{"compound": "N₂SeTh₂", "space_group": "P3̄m1", "method": "Boltzmann equation in r²SCAN", "coherence fraction κ_C/(κ_P + κ_C) at room temperature from r2SCAN BTE calculations [%]": 0.39, "ratio of the largest to the smallest principal lattice thermal conductivity at room temperature calculated with r2SCAN": 2.4, "κ_lat along the lowest-conductivity axis (T = 300 K, r²SCAN) [W m⁻¹ K⁻¹]": 7.95, "r2SCAN average phonon linewidth-to-frequency ratio at room temperature [%]": 0.7, "average κ_L at room temperature (BTE, r2SCAN) [W m⁻¹ K⁻¹]": 15.36}
{"compound": "CdNa₂S₂", "space_group": "Ibam", "method": "r²SCAN+rVV10", "enthalpy of formation [eV per atom]": -1.06}
{"compound": "face-centered cubic zirconium(100) slab", "measured": "Zr (phase not stated): work function = 4.1 eV (polycrystal, Richardson value with fitted prefactor, thermionic emission)", "method": "r²SCAN", "WF [eV]": 3.85}
{"compound": "AgSbTe2", "space_group": "R-3m", "method": "r²SCAN+rVV10", "ω_p,mid/ω_p,max (principal values)": 1, "solar absorptance α_s (flat surface) [%]": 33, "visible light transmission (VLT) at 200 nm film thickness [%]": 0.00, "localised surface plasmon Q factor (−ε_1/ε_2) for 555 nm light": 0.43, "R(555 nm) [%]": 76, "555 nm reflectivity contrast between light polarizations [points]": 1}
{"compound": "Si₄TaV", "space_group": "P2", "method": "r²SCAN", "enthalpy of formation [eV per atom]": -0.43}
{"compound": "YCo4B", "space_group": "P6/mmm", "system": "(20-21) surface", "method": "r²SCAN", "surface formation energy [J/m^2]": 2.20}
{"compound": "Hg₄MgS₅", "space_group": "I4̄", "method": "HSE", "calculated bandgap [eV]": 1.17}
{"compound": "BeHg₃S₄", "space_group": "I4̄2m", "method": "the Bethe-Salpeter equation for an X-ray absorption spectrum (on r²SCAN's bands)", "BSE absorption cross-section at the first Be K-edge peak [Mb]": 3.30}
{"compound": "SrPd", "space_group": "Cmcm", "method": "r²SCAN, harmonic", "softest optical mode frequency at the Γ point (r2SCAN, negative for an unstable mode) [1/cm]": 80, "frequency of the top phonon branch at Γ at the r2SCAN level, ignoring LO-TO splitting [1/cm]": 142, "DFT (r2SCAN) frequency of the lowest-lying period-doubling lattice mode (imaginary taken as negative) [1/cm]": 46, "frequency of the leading phonon instability in r²SCAN (negative, 0 if no mode is unstable) [1/cm]": 0, "highest frequency in the r²SCAN phonon dispersion [1/cm]": 150, "average phonon frequency ⟨ω⟩ calculated with r2SCAN [1/cm]": 94}
{"compound": "GeNi₂Sr", "space_group": "P6₃/mmc", "method": "phonons alone in r²SCAN, at 300 K", "electron mean free path λ at room temperature (r2SCAN, with any SOC correction) [nm]": 9.7, "resistivity due to electron-phonon scattering at room temperature [micro-ohm cm]": 11.50}
{"compound": "calcium ferrite-type magnesium aluminate", "measured": "MgAl2O4 (spinel, Fd-3m): formation enthalpy = -2299.3 kJ/mol (298 K)", "method": "r²SCAN", "enthalpy of formation [eV per atom]": -3.18}
{"compound": "perovskite holmium chromite(100) slab", "method": "r²SCAN", "surface formation energy [J/m^2]": 1.83}
{"compound": "ScTi", "space_group": "P-6m2", "method": "r²SCAN", "bulk modulus B_0 [GPa]": 71}
{"compound": "Ge₂Te₃", "space_group": "P3̄1m", "method": "vdW-DF-cx", "mean atomic volume [Å3/atom]": 28.6}
{"compound": "CHfInNb", "space_group": "P6̄m2", "system": "spin-orbit: if heavy", "method": "the Boltzmann equation for a metal (r²SCAN, scaled by Ziman's formula, with PBEsol's spin-orbit correction)", "phonon-limited resistivity at 77 K from the Ziman formula (r2SCAN, including any spin-orbit correction) [micro-ohm cm]": 5.17}
{"compound": "La7Nb3W4O30", "space_group": "P-1", "method": "HSE", "calculated bandgap [eV]": 4.92}
{"compound": "COTi₄(105) slab", "space_group": "I4̄m2", "method": "r²SCAN", "surface formation energy [J/m^2]": 2.51}
{"compound": "double perovskite Ba₂CaO₆Os", "method": "r²SCAN, with independent particles", "k (film, λ = 365 nm)": 1.03, "film refractive index at 365 nm": 2.51}
{"compound": "Mg2Sn3O8", "space_group": "P63mc", "method": "r²SCANh", "magnetic moment [μB per atom]": 0.00}
{"compound": "Ba₄Hf₃O₁₂Ti", "space_group": "P4/mmm", "method": "r²SCAN", "theoretical density [g/cm3]": 7.78, "ΔE vs. competing phases [meV atom⁻¹]": 10, "cohesive energy of the solid [eV per atom]": 6.88}
{"compound": "As₂Cu₃Sr", "space_group": "C2/m", "method": "r²SCAN", "enthalpy of formation [eV per atom]": -0.51}
{"compound": "Bi₂Pr₄Sn", "space_group": "I4̄2d", "method": "r²SCAN+rVV10", "remark": "4f levels left out", "calculated bandgap [eV]": 0.00}
{"compound": "Lu2Hf2O7", "space_group": "Fd-3m", "system": "temperature: 300", "method": "Boltzmann equation in PET-MAD, on a structure that the potential relaxed and DFT didn't", "MLIP-BTE average phonon linewidth normalized by frequency at room temperature [%]": 18.65}
{"compound": "SnBi4Po7", "space_group": "P-3m1", "method": "optB86b-vdW", "mean atomic volume [Å3/atom]": 36.3}